DFT results

## La<sub>8</sub>Sn<sub>5</sub>Sb in I-4
r2SCAN results
DOS(E<sub>F</sub>) (with SOC): 0.87 per eV per atom

## ordered Hf<sub>2</sub>BiSb<sub>0.5</sub>P<sub>0.5</sub> in P-3m1
r2SCAN results
DOS(E<sub>F</sub>) (with SOC): 0.25 per eV per atom

## Sc2Ti4Sn3N3 in C2/c
r2SCAN results
DOS(E<sub>F</sub>) (with SOC): 0.55 per eV per atom

## Y<sub>4</sub>IrTeSe<sub>2</sub> in P2/m
r2SCAN+rVV10 results
DOS(E<sub>F</sub>) (with SOC): 0.50 per eV per atom

## AgSn<sub>4</sub>Se<sub>6</sub> in Cm
r2SCAN+rVV10 results
DOS(E<sub>F</sub>) (with SOC): 0.20 per eV per atom

## IrZrK<sub>2</sub>O<sub>6</sub> in Fm-3m
r2SCAN results
DOS(E<sub>F</sub>) (with SOC): 0.10 per eV per atom
cohesive energy per atom with spin-orbit coupling (SOC): 5.14 eV/atom

## CrRh<sub>6</sub>Ir in P4/mmm
r2SCAN results
DOS(E<sub>F</sub>) (with SOC): 0.97 per eV per atom
cohesive energy per atom with spin-orbit coupling (SOC): 5.25 eV/atom

## Tl<sub>3</sub>InU<sub>2</sub>Se<sub>6</sub> in C2/m
r2SCAN+rVV10 results
DOS(E<sub>F</sub>) (with SOC): 0.30 per eV per atom